{"compound": "BaYCrO₄", "space_group": "Pnma, no. 62", "method": "r²SCAN+U", "hole mass (along b) [m_e]": 5.9, "hole mass (along c) [m_e]": 9.9}
{"compound": "LaRu₃Si₇", "space_group": "R-3c, no. 167", "method": "DFT (r2SCAN)", "interband ε2 (0.5 eV)": 54, "interband ε2 (0.75 eV)": 34, "interband ε2 (1 eV)": 24, "interband ε2 (1.25 eV)": 16, "interband ε2 (1.5 eV)": 8.4, "interband ε2 (2 eV)": 15}